Simulation summary

Sn2Te3 in R-3m by optB88-vdW → formation energy -0.22 eV/atom
HfHgO3 in R-3c by mBEEF (remark: doubtful: it includes the strain energy of another functional's geometry) → formation energy -2.35 eV/atom